the aqueous reaction HCl + Cd(OH)(TeH)(H2O)2 → CdCl(OH)(H2O)2 + TeH2, undissociated molecules at 1 mol/L in pure water, no explicit solvent | PBE0-D3(BJ)/SMD//B3LYP-D4 (remark: checked against only a few measurements) | G(products) − G(reactants) at 25 °C -7.9 kJ/mol
the aqueous reaction S(O)2(OH)(OOH) + SiH(OH)2(SiH3) → H2SO4 + Si(OH)3(SiH3), undissociated molecules at 1 mol/L in pure water, no explicit solvent | LC-ωPBE-D3(BJ)/SMD//B3LYP-D4 (remark: checked against only a few measurements) | G(products) − G(reactants) at 25 °C -474.5 kJ/mol
aqueous-phase reaction between Si(CH<sub>3</sub>)<sub>3</sub>(NHSiF<sub>3</sub>) and H<sub>3</sub>PO<sub>4</sub> giving SiF<sub>3</sub>(OP(O)(OH)<sub>2</sub>) and Si(CH<sub>3</sub>)<sub>3</sub>(NH<sub>2</sub>), non-ionized species at 1 mol·L⁻¹ in pure water, solvent not modeled explicitly | LC-ωPBE-D3(BJ)/SMD//B3LYP-D4 (remark: checked against only a few measurements) | G(products) − G(reactants) at 25 °C 9.9 kJ/mol
aqueous reaction H3PO4 + H4O7Si4 (SMILES O[Si]12O[SiH]3O[SiH](O[SiH](O3)O1)O2) → H7O11PSi4 (SMILES O=P(O)(O)O[Si]1(O)O[SiH]2O[SiH](O)O[SiH](O2)O1), non-ionized species at 1 mol·L⁻¹ in pure water, solvent not modeled explicitly | DLPNO-CCSD(T)/CBS//B3LYP-D4 plus ωB97M-V/SMD solvation (remark: checked against only a few measurements) | G(products) − G(reactants) at 25 °C -52.6 kJ/mol
aq. reaction producing Si(OH)(OCH<sub>3</sub>)(OSiH<sub>3</sub>)<sub>2</sub> + H<sub>2</sub>SO<sub>4</sub> from Si(OH)(CH<sub>3</sub>)(OSiH<sub>3</sub>)<sub>2</sub> + S(O)<sub>2</sub>(OH)(OOH), non-ionized species at 1 mol·L⁻¹ in pure water, solvent not modeled explicitly | LC-ωPBE-D3(BJ)/SMD//B3LYP-D4 (remark: checked against only a few measurements) | G(products) − G(reactants) at 25 °C -347.1 kJ/mol
aq. reaction producing HCl + SiH(OH)<sub>2</sub>(OGeH<sub>3</sub>) from HOCl + SiH(OH)<sub>2</sub>(GeH<sub>3</sub>), non-ionized species at 1 mol·L⁻¹ in pure water, solvent not modeled explicitly | PBE0-D3(BJ)/SMD//B3LYP-D4 (remark: checked against only a few measurements) | G(products) − G(reactants) at 25 °C -370.1 kJ/mol
aq. reaction producing SiF<sub>4</sub> + AsH<sub>3</sub> from HF + SiF<sub>3</sub>(AsH<sub>2</sub>), non-ionized species at 1 mol·L⁻¹ in pure water, solvent not modeled explicitly | ωB97M-V/C-PCM//B3LYP-D4 (remark: checked against only a few measurements) | G(products) − G(reactants) at 25 °C -100.5 kJ/mol
aq. reaction producing HCl + SiH(OH)(SiH<sub>3</sub>)(OSiH<sub>3</sub>) from HOCl + SiH(OH)(SiH<sub>3</sub>)<sub>2</sub>, non-ionized species at 1 mol·L⁻¹ in pure water, solvent not modeled explicitly | r2SCAN-D4/SMD//B3LYP-D4 (remark: checked against only a few measurements) | G(products) − G(reactants) at 25 °C -432.7 kJ/mol
the aqueous reaction SiF3(NHBH2) + HF → BH2(NH2) + SiF4, undissociated molecules at 1 mol/L in pure water, no explicit solvent | DLPNO-CCSD(T)/CBS//B3LYP-D4 plus ωB97M-V/SMD solvation (remark: checked against only a few measurements; the continuum hydrates HF too weakly) | G(products) − G(reactants) at 25 °C -69.1 kJ/mol
the aqueous reaction CH3C(O)OOH + [SiF3(BH3)]⁻ → CH3COOH + [SiF3(OBH3)]⁻, undissociated molecules at 1 mol/L in pure water, no explicit solvent | LC-ωPBE-D3(BJ)/SMD//B3LYP-D4 (remark: checked against only a few measurements) | G(products) − G(reactants) at 25 °C -443.9 kJ/mol
the aqueous reaction HF + SiF3(OAl(OH)2(H2O)) → SiF4 + Al(OH)3(H2O), undissociated molecules at 1 mol/L in pure water, no explicit solvent | LC-ωPBE-D3(BJ)/SMD//B3LYP-D4 (remark: checked against only a few measurements; the continuum hydrates HF too weakly) | G(products) − G(reactants) at 25 °C 19.8 kJ/mol
aq. reaction producing SiH<sub>3</sub>(OH) + Zr(OH)<sub>2</sub>(OSiH<sub>3</sub>)<sub>2</sub> from H<sub>2</sub>O + Zr(OH)(OSiH<sub>3</sub>)<sub>3</sub>, non-ionized species at 1 mol·L⁻¹ in pure water, solvent not modeled explicitly | r2SCAN-D4/SMD//B3LYP-D4 (remark: checked against only a few measurements) | G(products) − G(reactants) at 25 °C 18.4 kJ/mol